compound; space group; theory; remark; formation energy per atom [eV per atom]
inverse perovskite Ba3PbO; -; revTPSS; -; -1.45
HfTiSi3Ge; Cm; optB88-vdW; doubtful: it includes the strain energy of another functional's geometry; -0.40
La2FeVS6; Fm-3m; GGA-PBEsol; -; -1.27
HfGeO4; Cmmm; GGA-PBE; -; -2.46